Relaxed structures from a DFT study of the aqueous cleavage of the Si-N bond of Si(OH)3-NH2 (a cluster model of silicon nitride) by H3PO4; 6 further explicit waters

They can include metastable forms and fragments. Learned potentials proposed many of the starting structures.

The reactants' complex (20 H, 1 N, 13 O, 1 P and 1 Si atoms, singlet), relaxed in B3LYP-D4 in a continuum of water:
36
pbc="F F F"
O -2.919 1.897 -0.209
Si -1.685 1.195 0.562
O -0.214 1.752 0.182
O -1.936 1.245 2.15
N -1.711 -0.553 0.051
O 2.563 -2.896 -1.029
P 1.763 -1.567 -0.617
O 2.895 -0.704 0.09
O 0.665 -1.886 0.365
O 1.336 -0.947 -1.922
O 0.074 0.391 3.612
O 0.304 -2.271 3.006
O -1.241 -0.785 -2.761
O -2.604 1.61 -2.842
O 1.974 1.196 1.689
O 0.919 1.69 -2.143
H -1.507 -1.559 -3.279
H 0.178 1.77 -0.754
H -1.195 0.925 2.758
H -2.499 -1.069 0.46
H -0.825 -1.07 0.296
H 2.856 -3.435 -0.275
H 2.573 1.952 1.794
H -2.877 1.867 -1.21
H 0.84 0.736 3.105
H 0.131 -0.589 3.475
H 1.079 -2.685 3.414
H 0.531 -2.181 2.046
H -0.286 -0.919 -2.528
H 2.563 0.017 0.708
H -2.04 2.306 -3.212
H -2.073 0.781 -2.919
H 1.75 2.189 -2.118
H 1.211 1.525 1.152
H 1.181 0.732 -2.113
H -1.777 -0.662 -0.984

The products' complex (20 H, 1 N, 13 O, 1 P and 1 Si atoms, singlet), relaxed in B3LYP-D4 in a continuum of water:
36
pbc="F F F"
O 0.425 1.472 -2.236
Si -0.225 1.803 -0.795
O 0.463 3.146 -0.143
O -1.838 1.957 -0.947
N 2.689 -1.162 -0.283
O 0.778 -1.276 1.746
P -0.174 -0.113 1.642
O -1.643 -0.423 1.72
O 0.138 0.99 2.739
O 0.171 0.603 0.254
O 0.092 -3.631 0.563
O -2.843 -0.89 -0.731
O 2.111 2.592 2.039
O 1.072 -1.072 -2.607
O -0.936 -2.59 -1.785
O -3.146 1.861 1.394
H -2.712 -0.004 -1.114
H 0.276 4.022 -0.514
H -2.382 2.029 -0.113
H 3.331 -1.961 -0.259
H 2.013 -1.222 0.518
H 0.945 1.565 2.556
H -0.571 -3.009 -0.968
H 0.655 0.523 -2.453
H 0.351 -2.796 1.029
H 0.923 -4.11 0.424
H -1.642 -1.983 -1.456
H -2.466 -0.797 0.177
H 2.247 3.338 2.644
H 1.638 2.967 1.263
H 1.378 -1.369 -3.477
H 3.232 -0.296 -0.206
H -4.087 1.656 1.285
H 0.298 -1.664 -2.358
H -2.717 1.003 1.634
H 2.159 -1.159 -1.184

An intermediate (20 H, 1 N, 13 O, 1 P and 1 Si atoms, singlet), relaxed in B3LYP-D4 in a continuum of water:
36
pbc="F F F"
O 1.282 0.62 2.657
Si 1.294 0.261 1.027
O 1.059 -1.294 0.486
O 1.866 1.398 -0.056
N 3.172 -0.256 1.294
O -1.554 1.154 -1.377
P -1.603 0.373 -0.072
O -2.9 0.875 0.686
O -1.62 -1.139 -0.247
O -0.41 0.761 0.858
O 2.283 0.422 -2.564
O -2.082 -2.561 2.031
O -0.18 0.126 -3.237
O -3.222 -0.294 3.016
O -0.928 -2.246 -2.594
O 0.184 3.237 -1.161
H -0.156 3.909 -0.552
H 0.139 -1.483 0.203
H 1.226 2.088 -0.368
H 3.738 0.52 1.649
H 3.611 -0.567 0.422
H 2.239 0.792 -1.645
H -3.034 0.464 1.601
H 0.424 0.935 2.977
H 2.752 1.087 -3.092
H 0.811 0.258 -3.001
H -1.885 -2.105 1.174
H -1.214 -2.778 2.404
H -0.738 0.598 -2.498
H -0.396 -0.865 -3.094
H -2.787 -1.16 2.8
H -2.667 0.109 3.701
H -0.207 -2.874 -2.431
H -1.214 -1.929 -1.694
H -0.553 2.586 -1.266
H 3.268 -1.025 1.963

An intermediate (20 H, 1 N, 13 O, 1 P and 1 Si atoms, singlet), relaxed in B3LYP-D4 in a continuum of water:
36
pbc="F F F"
O -1.971 -2.212 0.02
Si -1.938 -0.612 -0.422
O -1.925 -0.201 -2.039
O -2.142 0.557 0.723
N -3.881 -0.706 -0.597
O 1.391 -1.937 -1.781
P 1.068 -1.48 -0.312
O 2.346 -0.692 0.138
O 0.75 -2.685 0.517
O -0.101 -0.461 -0.336
O -0.363 0.639 2.759
O -0.065 -2.109 3.098
O 2.195 3.353 0.225
O 0.72 1.917 -1.59
O 2.2 1.228 1.851
O 1.756 0.081 -3.384
H 1.63 2.936 -0.471
H -1.047 -0.076 -2.427
H -1.42 0.656 1.397
H -4.287 0.194 -0.867
H -4.325 -0.978 0.285
H 1.568 -1.174 -2.431
H 2.932 1.254 2.486
H -1.114 -2.607 0.279
H 0.542 0.906 2.485
H -0.286 -0.329 2.931
H 0.229 -2.37 2.194
H -0.92 -2.549 3.219
H 1.677 4.1 0.562
H 2.261 0.034 0.848
H 0.376 1.175 -1.045
H -0.067 2.362 -1.94
H 2.691 0.26 -3.568
H 2.248 2.075 1.323
H 1.447 0.838 -2.828
H -4.178 -1.388 -1.302
